Simulation summary

Q: What does r2SCAN give for the scandium hafnium nitride Sc$_{2}$HfN$_{2}$ (space group Immm, no. 71)?
A: The density is 7.06 g/cm³, the energy above competing phases is 93 meV/atom, the cohesive energy is 6.47 eV/atom and the states at Fermi level is 0.49 per eV per atom.

Q: What does r2SCAN give for the yttrium iridium phosphide YIr$_{2}$P (space group Pnma, no. 62)?
A: The magnetic moment is 0.00 μB per atom.

Q: What does derived from AMSET without the carriers' screening of phonons (r2SCAN's bands fitted to HSE06's, with spin-orbit coupling), and from the phonons' Boltzmann equation (r2SCAN+rVV10) give for Zn$_{2}$SiSe$_{4}$ (space group I-42m, no. 121)?
A: The peak figure of merit with holes at 600 K for the lattice scaled from 300 K is 0.214.

Task: estimate the r2SCAN, for the best-conducting or the mean polarisation result for Lu2CoGa8 (space group P4/mmm) (wavelength: 633, thickness: 10) (remark: above a zero of ε1 at 1.38 eV that is too damped to count).
Answer: energy of the lowest plasmon for the best-conducting or the mean polarisation 14.99 eV

Task: estimate the r2SCAN0 result for Cd3BeTe4 (space group P-43m) (remark: without LO-TO splitting).
Answer: highest zone-center phonon 396 cm⁻¹

Task: estimate the Boltzmann equation in the hybrid HSE06, with Mg's mass set to 65.4 result for SrMg2Sb2 (space group P-3m1) (temperature: 300, mass of: Mg, mass: 65.4).
Answer: mean lattice thermal conductivity at 300 K by the Boltzmann equation in HSE06, with one element's mass changed 3.92 W/(m K), lattice thermal conductivity in its best direction at 300 K by the Boltzmann equation in HSE06, with one element's mass changed 4.14 W/(m K), lattice thermal conductivity in its worst direction at 300 K by the Boltzmann equation in HSE06, with one element's mass changed 3.48 W/(m K), ratio of the best direction's lattice thermal conductivity to the worst's at 300 K by the Boltzmann equation in HSE06, with one element's mass changed 1.19, mean lattice thermal conductivity with one isotope of each element at 300 K by the Boltzmann equation in HSE06, with one element's mass changed 3.98 W/(m K) and mean width of the phonons, as a share of their frequency, at 300 K by the Boltzmann equation in HSE06, with one element's mass changed 1.05 %

Task: estimate the r2SCAN result for the Nb-Mo compound NbMo$_{7}$ (space group Fm-3m, no. 225).
Answer: formation energy 0.49 eV per atom

Q: What does r2SCAN+D4 give for TiOBr (space group Pmmn, no. 59)?
A: The density is 4.22 g/cm³ and the energy above competing phases is 16 meV/atom.
In experiments on it, the density is 4.24 g/cm³ (orthorhombic, X-ray diffraction).

Task: estimate the r2SCAN+rVV10 result for Ag$_{2}$MgSiSe$_{4}$ (space group I-42m, no. 121).
Answer: magnetic moment 0.00 μB per atom

Q: What does PET-MAD give for CaAs$_{2}$O$_{6}$ (space group P-31m, no. 162) (temperature: 1600)?
A: The difference between the largest and the smallest expansion along the cell's axes, from 300 K to 1600 K, in dynamics under a universal potential is 1.7 10⁻⁶/K.

Q: What does HSE06 give for SnGe$_{4}$Te$_{4}$Se (space group R3m, no. 160)?
A: The theoretical least direct gap is 0.87 eV.

Task: estimate the r2SCAN+rVV10 result for GdH$_{2}$Cl (space group R-3m, no. 166).
Answer: volume 14.8 Å³ per atom

Task: estimate the r2SCAN result for the strontium copper germanide SrCuGe$_{3}$ (space group I4mm, no. 107).
Answer: formation energy -0.34 eV per atom

Task: estimate the r2SCAN result for a (10-2)-oriented surface of gadolinium bismuth oxide Gd$_{3}$BiO$_{3}$ (space group C2/m, no. 12).
Answer: surface energy 0.76 J/m²

Q: What does r2SCAN give for Ti5VFe4 (space group R-3m)?
A: The bulk modulus is 174 GPa.

Task: estimate the r2SCAN+rVV10 result for the niobium aluminum boride Nb$_{2}$AlB$_{6}$ (space group P6/mmm, no. 191).
Answer: bulk modulus 249 GPa

Q: What does r2SCAN give for the praseodymium palladium oxide Pr$_{2}$PdO$_{4}$ (space group Cmce, no. 64)?
A: The density is 7.26 g/cm³ and the energy above competing phases is 22 meV/atom.

Task: estimate the r2SCAN result for the strontium manganese phosphide SrMn$_{2}$P$_{2}$ (space group I4/mmm, no. 139).
Answer: bulk modulus 56 GPa

Q: What does r2SCAN give for the Lu-Cu-Be compound LuCu$_{4}$Be (space group P-6m2, no. 187)?
A: The formation energy is -0.16 eV per atom.

Task: estimate the r2SCAN result for the holmium copper sulfide Ho$_{5}$CuS$_{4}$ (space group I4/m, no. 87).
Answer: density 8.04 g/cm³, energy above competing phases 6 meV/atom and states at Fermi level 0.26 per eV per atom

Q: What does r2SCAN give for a (111)-oriented surface of Mg-Ag-Zn compound MgAg$_{5}$Zn$_{4}$ (space group P4/mmm, no. 123)?
A: The surface energy is 1.03 J/m².

Q: What does r2SCAN give for the strontium scandium niobium oxide Sr$_{2}$ScNbO$_{6}$ (space group P2$_{1}$/c, no. 14)?
A: The highest vibration at Γ, without the longitudinal shift is 813 cm⁻¹, the strongest Raman line between 700 and 1400 cm⁻¹ is 813 cm⁻¹, the scattering efficiency of the strongest Raman line between 700 and 1400 cm⁻¹ is 114.0 10⁻⁹ per cm and steradian, the share of the strongest Raman line between 700 and 1400 cm⁻¹ in the spectrum's area is 31 % and the scattering efficiency of all the Raman lines between 700 and 1400 cm⁻¹, longitudinal ones aside is 114.1 10⁻⁹ per cm and steradian.

Q: What does r2SCAN+rVV10 give for Th4Co3Sb8 (space group P-4m2)?
A: The volume is 24.5 Å³ per atom.

Q: What does r2SCAN+rVV10 give for Al$_{2}$Te$_{2}$Se (space group Cc, no. 9)?
A: The formation energy is -0.67 eV per atom.